Simulation summary

When a (001) slab of FeAl3 (iron trialuminide) (space group No. 136) (12.6-Å-thick slab) is calculated with PET-OMat-S (machine-learned potential), the specific surface energy is 2.0 J m⁻².
When a (11-20) slab of GaBNP (space group No. 156) (7.9-Å-thick slab) is calculated with HSE06, the specific surface energy is 1.1 J m⁻².
When a (101) slab of Hf4AlP (space group No. 124) (8.2-Å-thick slab) is calculated with PET-OMAD-S (machine-learned potential), the specific surface energy is 1.9 J m⁻².
When a (001) slab of MnRhP (space group No. 62) (10.5-Å-thick slab) is calculated with PET-OMat-S (machine-learned potential), the specific surface energy is 1.5 J m⁻².
When a (11-20) slab of HfAuAl (space group No. 194) (8.9-Å-thick slab) is calculated with SCAN+rVV10 (remark: doubtful: it includes the strain energy of another functional's geometry), the specific surface energy is 2.1 J m⁻².
When a (001) slab of Au3CuIn (space group No. 14) (12.5-Å-thick slab) is calculated with r2SCAN+SOC (remark: doubtful: it includes the strain energy of another functional's geometry), the specific surface energy is 1.0 J m⁻².
We ran r²SCAN on the (10-10) surface of Sc3RhGa3Si2 (space group P-62m) (22.6 Å film) and found that its specific surface energy is 1.4 J m⁻².
When a (11-20) slab of SrCuGe (space group No. 187) (10.4-Å-thick slab) is calculated with r²SCAN, the specific surface energy is 1.0 J m⁻².
We ran PBEsol on the (100) surface of Ni3Fe (space group P4/nmm) (6.1 Å film) and found that its specific surface energy is 2.8 J m⁻².
When the (010) surface of Na2HOBr (space group P21/m) (3.7 Å film) is calculated with PBEsol (remark: doubtful: this method may have relaxed the cell to another structure than the given one), the specific surface energy is 0.3 J m⁻².
When the (010) surface of Cd4S3Te (space group Cm) (8.5 Å film) is calculated with BLYP (remark: doubtful: it includes the strain energy of another functional's geometry), the specific surface energy is 0.2 J m⁻².
We ran r²SCAN on a (11-20) slab of SrCu3 (space group No. 194) (10.4-Å-thick slab) and found that its specific surface energy is 1.1 J m⁻².
When a (11-20) slab of ordered Zr0.75Ti0.25As (space group No. 156) (3.7-Å-thick slab) is calculated with LDA (remark: doubtful: it includes the strain energy of another functional's geometry), the specific surface energy is 1.3 J m⁻².
We ran r²SCAN on a (100) slab of Ta3W2Mo3 (space group No. 71) (6.4-Å-thick slab) (remark: doubtful: the cells may differ in a second way, such as a distortion that only some of them made, so their differences needn't come from the stated change) and found that its specific surface energy is 3.8 J m⁻².
When a (100) slab of La2Fe2O3S2 (space group No. 139) (3.9-Å-thick slab) is calculated with HSE06 (remark: doubtful: it includes the strain energy of another functional's geometry), the specific surface energy is 0.7 J m⁻².
We ran PET-OMat-S (machine-learned potential) on a (010) slab of MgBe2S3 (space group No. 9) (5.5-Å-thick slab) and found that its specific surface energy is 0.6 J m⁻².